- monoclinic ordered Cs₀.₂₅Rb₀.₇₅O in C2: MACE-MPA-0 (machine-learned potential) bulk modulus 23 GPa
- hexagonal MoN in P6₃/mmc, at 6 GPa: HSE06 density of states within about 0.2 eV of the Fermi level 0.270 states/eV per atom
- RuSi2 in I4/mcm, on the lattice of CoSi2: GGA-PBEsol lowest optical phonon at the zone centre (negative if imaginary) -115.4 cm⁻¹
- tetragonal MnPb₂ in I4/mcm: MACE-MPA-0 (machine-learned potential) volume 24.5 Å³/atom
- rhombohedral Ag₃WO₃F₃ in R3: HSE06 calculated band gap 3.28 eV
- rhombohedral Cs₃PS₃ in R3m, +1.5% uniaxial strain along [1-100], other dimensions held: BLYP (remark: doubtful: it relaxed to a cell whose proportions differ from the given one's by over 8%) energy relative to the unstrained cell 0.355 meV/atom, uniaxial stress, positive in tension 0.182 GPa
- Y2PdAg in P4/mmm: optPBE-vdW volume 23.0 Å³/atom
- trigonal NbWSSe₃ in P3m1: PBEsol+DMFT (remark: doubtful: differences from other cells or methods may come from unequal k-meshes, smearings or other settings) largest instantaneous moment of a d shell 1.708 μB
- Mg2Cd3Se3Te2 in R3m, -3.6% uniaxial strain along [0001], other dimensions held: GGA-PBEsol (remark: without LO-TO splitting) highest zone-center phonon 321 cm-1
- monoclinic ZrMoSi₂ in P2₁/m, on the lattice of ZrTiSi2: r²SCAN density of states within about 0.2 eV of the Fermi level 0.640 states/eV per atom
- tetragonal Au₂ZnSiSe₄ in I4̄: HSE06 formation energy -0.34 eV/atom
- SnGeSi6 in Pmm2, at 4 GPa: PET-OMAD-S (machine-learned potential) lowest optical phonon at the zone centre (negative if imaginary) 56.16 cm⁻¹
- Ti2Ge5C7 in R3m: TASK calculated band gap 1.25 eV
- tetragonal ordered Rb₂S₀.₅Se₀.₅ in P4/mmm: HSE06 calculated band gap 2.79 eV
- rhombohedral ordered Mg₀.₅Cd₀.₅S in R3m, +1.5% biaxial strain in the (0001) plane: PBEsol on HSE06 bands + spin-orbit coupling (remark: doubtful) electron mobility at 300 K (mean over directions) 275.4 cm²/(V s), electron mobility at 300 K (in the strained plane, on average) 285.2 cm²/(V s), electron mobility at 300 K (normal to the strained plane) 255.8 cm²/(V s), hole mobility at 300 K (mean over directions) 17.87 cm²/(V s), hole mobility at 300 K (in the strained plane, on average) 23.40 cm²/(V s), hole mobility at 300 K (normal to the strained plane) 6.809 cm²/(V s)
- tetragonal BeAg₂SiSe₄ in I4̄: GGA-PBEsol electron effective mass 0.14 m_e
- SiTe in Cmc21: rev-vdW-DF2 volume 28.3 Å³/atom
- tetragonal CaZnSi in P4/nmm: r²SCAN+D3(BJ) formation energy -0.47 eV/atom
- rhombohedral ordered GeS₀.₂₅Te₀.₇₅ in R3̄m: HISS+SOC calculated band gap 0.37 eV
- tetragonal TaAsO₅ in P4/nmm: vdW-DF2 (remark: doubtful) hole mass (harmonic mean over directions) 2.622 m_e
- orthorhombic PbCd₃SSe₃ in Pmm2: GGA-PBEsol formation energy -0.48 eV/atom
- triclinic LaPtO₄ in P1̄: GGA-PBEsol volume 14.1 Å³/atom
- hexagonal MnAl₂Si in P6₃/mmc: SevenNet-l3i5 (machine-learned potential) elastic constant C44 42.01 GPa, Poisson's ratio (Hill average) 0.317, longitudinal speed of sound in a polycrystal 6.323 km/s, transverse speed of sound in a polycrystal 3.272 km/s, elastic Debye temperature 457.6 K
- rhombohedral Na₇SbO₆ in R3: evGW0@r²SCAN calculated band gap 4.45 eV